Simulation summary

Compound & Space group & Method & Remark & Result \\
\hline
Ni4GeSi3 & Pm & r2SCAN & - & DOS within ~0.4 eV of EF 0.252 states/eV per atom \\
TiZr2N3 & Immm, No. 71 & SCAN & doubtful: it includes the strain energy of another functional's geometry & formation energy from the elements -1.94 eV per atom \\